Computed values

## MgTaMoO₆ (P4₂nm), 300 K
r2SCAN+U results
median mean free path Λ of thermal energy carriers: 11 nm
median group velocity of heat-carrying phonons: 3.0 km/s
τ_median of heat-conducting phonons: 3.6 ps

## SrNb₄O₆ (P4/mmm), 600 K
r²SCAN results
median mean free path Λ of thermal energy carriers: 3.5 nm
median group velocity of heat-carrying phonons: 2.8 km/s
τ_median of heat-conducting phonons: 1.4 ps

## Ba₂TaMoN₅ (Cmc2₁), 600 K
r²SCAN results
median mean free path Λ of thermal energy carriers: 5.4 nm
median group velocity of heat-carrying phonons: 2.1 km/s
τ_median of heat-conducting phonons: 2.8 ps

## BaCa₂Sb₂ (P3̄m1), 300 K
r2SCAN+rVV10 results
median mean free path Λ of thermal energy carriers: 35 nm
median group velocity of heat-carrying phonons: 1.8 km/s
τ_median of heat-conducting phonons: 17 ps

## Pr3UO6Cl3 (P63/m), at 600 K
r²SCAN results
median mean free path Λ of thermal energy carriers: 6.8 nm
median group velocity of heat-carrying phonons: 2.3 km/s
τ_median of heat-conducting phonons: 2.7 ps

## ZnIr₂Te₄ (Fd3̄m), 600 K
r2SCAN+rVV10 results
median mean free path Λ of thermal energy carriers: 92 nm
median group velocity of heat-carrying phonons: 2.0 km/s
τ_median of heat-conducting phonons: 39 ps

## ScOF (P2₁/c), 300 K
r²SCAN results
median mean free path Λ of thermal energy carriers: 8.9 nm
median group velocity of heat-carrying phonons: 3.2 km/s
τ_median of heat-conducting phonons: 3.0 ps

## ordered Hf₀.₈₇₅Ti₀.₁₂₅O₂ (P1), 600 K
r²SCAN results
median mean free path Λ of thermal energy carriers: 14 nm
median group velocity of heat-carrying phonons: 2.9 km/s
τ_median of heat-conducting phonons: 4.1 ps

## Li₂Sn(OH)₆ (P2₁/c), 300 K
r²SCAN results
median mean free path Λ of thermal energy carriers: 34 nm
median group velocity of heat-carrying phonons: 2.7 km/s
τ_median of heat-conducting phonons: 11 ps

## CaMgSn (P4/nmm), 300 K
r²SCAN results
median mean free path Λ of thermal energy carriers: 25 nm
median group velocity of heat-carrying phonons: 2.3 km/s
τ_median of heat-conducting phonons: 12 ps

## LiGeTaO₅ (P2₁/c), 300 K
r²SCAN results
median mean free path Λ of thermal energy carriers: 30 nm
median group velocity of heat-carrying phonons: 2.8 km/s
τ_median of heat-conducting phonons: 9.0 ps

## CaGeF (R3̄m), 600 K
r²SCAN results
median mean free path Λ of thermal energy carriers: 9.4 nm
median group velocity of heat-carrying phonons: 2.8 km/s
τ_median of heat-conducting phonons: 3.0 ps

## BaSm₂S₄ (Pnma), 600 K
r2SCAN+rVV10 results
median mean free path Λ of thermal energy carriers: 15 nm
median group velocity of heat-carrying phonons: 2.2 km/s
τ_median of heat-conducting phonons: 6.9 ps

## NiCr₂S₄ (C2/m), 300 K
r²SCAN results
median mean free path Λ of thermal energy carriers: 33 nm
median group velocity of heat-carrying phonons: 3.3 km/s
τ_median of heat-conducting phonons: 9.4 ps

## AgNi₂VS₄ (P4̄2m), 300 K
r²SCAN results
median mean free path Λ of thermal energy carriers: 35 nm
median group velocity of heat-carrying phonons: 1.9 km/s
τ_median of heat-conducting phonons: 16 ps

## X1-Ho₂SiO₅, 300 K
r²SCAN results
median mean free path Λ of thermal energy carriers: 19 nm
median group velocity of heat-carrying phonons: 2.7 km/s
τ_median of heat-conducting phonons: 6.7 ps

## half-Heusler YPdBi (F4̄3m), 300 K
r²SCAN results
median mean free path Λ of thermal energy carriers: 48 nm
median group velocity of heat-carrying phonons: 2.0 km/s
τ_median of heat-conducting phonons: 17 ps

## Ba3Sc2TeO9 (P63mc), at 300 K
r²SCAN results
median mean free path Λ of thermal energy carriers: 8.8 nm
median group velocity of heat-carrying phonons: 2.6 km/s
τ_median of heat-conducting phonons: 3.5 ps

## Mg2Cr3VS8 (R-3m), at 600 K
r²SCAN results
median mean free path Λ of thermal energy carriers: 29 nm
median group velocity of heat-carrying phonons: 3.6 km/s
τ_median of heat-conducting phonons: 7.3 ps

## Ge₂O₃ (R3̄), 600 K
r2SCAN+rVV10 results
median mean free path Λ of thermal energy carriers: 73 nm
median group velocity of heat-carrying phonons: 3.7 km/s
τ_median of heat-conducting phonons: 21 ps

## LaPdBi (F4̄3m), 600 K
r2SCAN+rVV10 results
median mean free path Λ of thermal energy carriers: 9.7 nm
median group velocity of heat-carrying phonons: 1.8 km/s
τ_median of heat-conducting phonons: 4.4 ps

## Sr2Hf3O8 (C2/m), at 600 K
r²SCAN results
median mean free path Λ of thermal energy carriers: 31 nm
median group velocity of heat-carrying phonons: 2.6 km/s
τ_median of heat-conducting phonons: 11 ps

## BaTiN₂ (P4/nmm), 300 K
r²SCAN results
median mean free path Λ of thermal energy carriers: 31 nm
median group velocity of heat-carrying phonons: 2.7 km/s
τ_median of heat-conducting phonons: 13 ps

## Na₂BeGeO₄ (P2₁/c), 600 K
r²SCAN results
median mean free path Λ of thermal energy carriers: 10 nm
median group velocity of heat-carrying phonons: 3.4 km/s
τ_median of heat-conducting phonons: 2.8 ps

## K₃NaTh₂O₆ (C2/c), 300 K
r²SCAN results
median mean free path Λ of thermal energy carriers: 16 nm
median group velocity of heat-carrying phonons: 2.3 km/s
τ_median of heat-conducting phonons: 6.3 ps

## BaAg₆O₄ (Pnna), 300 K
r²SCAN results
median mean free path Λ of thermal energy carriers: 4.5 nm
median group velocity of heat-carrying phonons: 1.0 km/s
τ_median of heat-conducting phonons: 3.9 ps

## ordered Mg₀.₅Hg₀.₅Te (P4̄m2), 300 K
r2SCAN+rVV10 results
median mean free path Λ of thermal energy carriers: 11 nm
median group velocity of heat-carrying phonons: 1.5 km/s
τ_median of heat-conducting phonons: 8.7 ps

## LaTaO4 (C2/c), at 300 K
r²SCAN results
median mean free path Λ of thermal energy carriers: 12 nm
median group velocity of heat-carrying phonons: 2.5 km/s
τ_median of heat-conducting phonons: 4.9 ps

## CaMg₂CrN₄ (Pmn2₁), 600 K
r²SCAN results
median mean free path Λ of thermal energy carriers: 33 nm
median group velocity of heat-carrying phonons: 3.9 km/s
τ_median of heat-conducting phonons: 6.6 ps

## ordered Mg₀.₅Zn₀.₅Te (P4̄m2), 300 K
r2SCAN+rVV10 results
median mean free path Λ of thermal energy carriers: 220 nm
median group velocity of heat-carrying phonons: 1.9 km/s
τ_median of heat-conducting phonons: 110 ps

## BaGa₂GeSe₆ (P1), 600 K
r2SCAN+rVV10 results
median mean free path Λ of thermal energy carriers: 6.9 nm
median group velocity of heat-carrying phonons: 1.8 km/s
τ_median of heat-conducting phonons: 3.4 ps

## Gd₂Cl₃ (C2/m), 600 K
r2SCAN+rVV10 results
median mean free path Λ of thermal energy carriers: 15 nm
median group velocity of heat-carrying phonons: 1.8 km/s
τ_median of heat-conducting phonons: 8.1 ps